DFT results

We ran DFT-PBE on Pb6Cs (space group Fm-3, cubic) and found that its net magnetization is 0.00 μ_B/atom. When ZnAu2Ce2Ge (space group Pmc21, orthorhombic) is calculated with DFT-r2SCAN, the net magnetization is 0.36 μ_B/atom. When Ni3Be2Sb2 (space group R-3m) is calculated with DFT-r2SCAN, the net magnetization is 0.00 μ_B/atom. When AuCuBr4 (space group P42/m, tetragonal) is calculated with r²SCAN+rVV10, the net magnetization is 0.00 μ_B/atom. We ran DFT-r2SCAN on TcMnBr6 (space group R3, rhombohedral) (remark: the magnetic order is undecided) and found that its net magnetization is 0.25 μ_B/atom. When KHSO4 (space group P1) is calculated with DFT-r2SCAN, the net magnetization is 0.00 μ_B/atom. When RbNaMoO4 (space group P3) is calculated with r²SCANh, the net magnetization is 0.00 μ_B/atom. When Al2Be10C5N2 (space group R3m, rhombohedral) is calculated with DFT-r2SCAN, the net magnetization is 0.00 μ_B/atom. We ran DFT-HSE06 on VTa2O6 (space group P42/mnm, tetragonal) and found that its net magnetization is 0.00 μ_B/atom. We ran r²SCANh on SbB2O4F (space group Pmn21, orthorhombic) and found that its net magnetization is 0.00 μ_B/atom. We ran DFT-r2SCAN on B4CN3 (space group P-43m, cubic) and found that its net magnetization is 0.00 μ_B/atom. When kalsilite (AlKSiO4) (space group P63, hexagonal) is calculated with DFT-HSE06, the net magnetization is 0.00 μ_B/atom. When Lu2Te5O13 (space group P-1) is calculated with r²SCAN+D4, the net magnetization is 0.00 μ_B/atom. When TiNaH4 (space group P4/mmm, tetragonal) is calculated with DFT-r2SCAN, the net magnetization is 0.00 μ_B/atom. We ran DFT-r2SCAN on LaSeS (space group Immm, orthorhombic) and found that its net magnetization is 0.00 μ_B/atom. We ran r²SCAN+rVV10 on aluminum metaphosphate (space group R32, rhombohedral) and found that its net magnetization is 0.00 μ_B/atom. When manganese distannide (space group I4/mcm, tetragonal) is calculated with DFT-PBE, the net magnetization is 0.00 μ_B/atom. When CoMnBaSi2 (space group P4/nmm, tetragonal) is calculated with DFT-r2SCAN, the net magnetization is 0.00 μ_B/atom. We ran r²SCAN+rVV10 on Mn3Li2Te4 (space group I-42m, tetragonal) (remark: the magnetic order is undecided) and found that its net magnetization is 0.56 μ_B/atom. We ran r²SCAN+U on VIn4F7 (space group Cm, monoclinic) (remark: the magnetic order is undecided) and found that its net magnetization is 0.17 μ_B/atom. When SnHgLi2 (space group F-43m, cubic) is calculated with r²SCAN+rVV10, the net magnetization is 0.00 μ_B/atom. When sodium bifluoride (space group R-3m, rhombohedral) is calculated with r²SCAN+rVV10, the net magnetization is 0.00 μ_B/atom. When calcium hexafluorosilicate (space group R-3, rhombohedral) is calculated with r²SCAN0, the net magnetization is 0.00 μ_B/atom. We ran r²SCAN+D3 on Cu3Cl4 (space group P-43m, cubic) and found that its net magnetization is 0.14 μ_B/atom. We ran r²SCAN+rVV10 on Be2PI (space group Pmmn, orthorhombic) and found that its net magnetization is 0.00 μ_B/atom. We ran r²SCAN+rVV10 on europium(II) iodide (space group Pnma, orthorhombic) and found that its net magnetization is 2.33 μ_B/atom. When Pb2Pd3Te2 (space group R-3m, rhombohedral) is calculated with DFT-r2SCAN, the net magnetization is 0.00 μ_B/atom. We ran DFT-r2SCAN on NpRu2Si (space group Fm-3m) and found that its net magnetization is 0.76 μ_B/atom. When CrAgCsTe2 (space group Cccm, orthorhombic) is calculated with DFT-r2SCAN, the net magnetization is 0.00 μ_B/atom. We ran DFT-r2SCAN on AuLaO3 (space group C2/m, monoclinic) and found that its net magnetization is 0.00 μ_B/atom. We ran DFT-r2SCAN on HgAgNa2F7 (space group Imma, orthorhombic) and found that its net magnetization is 0.00 μ_B/atom. When MnS4 (space group P1, triclinic) is calculated with DFT-PBE, the net magnetization is 0.00 μ_B/atom.